Crystal, Symmetry, System, Theory, Remark, Result, experiment
titanium cobalt nickel silicide (Ti₃Co₂NiSi₃), Amm2, "hafnium substitutional on titanium (15-fold site), 1/12 substitution", DFT (r2SCAN), -, D(E) averaged from about 0.4 eV below to about 0.4 eV above E_F 0.649 states/eV per atom, -
rock-salt LiBr, Fm3̄m, "chlorine substitutional on bromine, 1/16 substitution", DFT (PBEsol), -, calculated largest energy gap near the Fermi level 4.984 eV; calculated energy gap between occupied and unoccupied states 4.984 eV, "undoped LiBr (NaCl structure, Fm-3m): band gap 7.95 eV"
wurtzite CdO, -, "(101̄0)-oriented surface, 12.4 Å thin film", DFT (r2SCAN), -, EA 5.24 eV, -
Si₃C, P4̄m2, "arsenic substitutional on silicon (next to 2 C), biaxial ε_∥ = +1.2% on (001), doping level 1/24", DFT (PBEsol), -, lattice constant a 3.454 Å; unit-cell edge length c 4.966 Å; ⟨d⟩ from the doped site to its 2 NNs 2.108 Å; lattice volume change on a per-atom basis 0.098 %, -
ZrHf₂CN₂, I4/mmm, "molybdenum substitutional on zirconium, 1/5 substitution", DFT (PBEsol), -, D(E) averaged from about 0.4 eV below to about 0.4 eV above E_F 0.256 states/eV per atom, -
Cd₄SSeTe₂, R3m, -, DFT (r2SCAN), -, E_f -0.63 eV/atom, -
AuAg₃ intermetallic, Pmmn, "(0 0 1)-oriented surface, 10.0 Å thin film", DFT (PBE), -, calculated bandgap 0.00 eV, -
Ru2TeSe3, P21, -, DFT (PBEsol), doubtful: the gap is so narrow that the bands may be crossed or inverted, calculated bandgap 0.10 eV, -